N₂WZr (P-6, hexagonal) (biaxially strained by -3% in the (0001) plane) was studied in PET-OMat-S (machine-learned potential), where its energy relative to the unstrained cell equals 39.09 meV/atom and its mean in-plane stress, positive in tension equals -17.81 GPa. Within rigid-ion Morse (force field), Mg₅O₆Zn (C2/m, monoclinic) (applied [001]–[010] shear of +4.5%) is found to have an energy relative to the unstrained cell of 5.743 meV/atom and a shear stress of 4.356 GPa. Within PET-OMAD-S (machine-learned potential), AlGaIn₃N₈Y₃ (Cm, monoclinic) (uniaxial strain ε = +1.2% along [001]) is found to have an energy relative to the unstrained cell of 0.821 meV/atom and a uniaxial stress, positive in tension of 1.815 GPa. α-quartz O₂Si (biaxially strained by +2.4% in the (0001) plane) was studied in non-SCC DFTB (tight binding), where its energy relative to the unstrained cell equals 3.235 meV/atom and its mean in-plane stress, positive in tension equals 1.668 GPa. Al₁₀CuPt₄ (I4/mmm, tetragonal) (uniaxial strain ε = +2.4% along [110]) was studied in SevenNet-l3i5 (machine-learned potential), where its energy relative to the unstrained cell equals 0.800 meV/atom and its uniaxial stress, positive in tension equals 0.598 GPa. BiO₂ (P4₂/mnm, tetragonal) ([001] axis strained by +3.6%, remaining dimensions unchanged) was studied in DFT (r2SCAN) (remark: doubtful), where its energy relative to the unstrained cell equals 15.03 meV/atom. FeCo2Pt (Cm) (+1.5% uniaxial strain along [001], other dimensions held) was studied in SevenNet-l3i5 (machine-learned potential), where its energy relative to the unstrained cell equals 2.804 meV/atom and its uniaxial stress, positive in tension equals 4.720 GPa. Within DFT (PBEsol), a nanosheet of HfSe₈Sn₂Zr (uniaxial strain ε_xx = +1.2%, x ∥ shortest lattice vector) is found to have an energy relative to the unstrained cell of 1.169 meV/atom and a uniaxial stress, positive in tension of 0.755 N/m.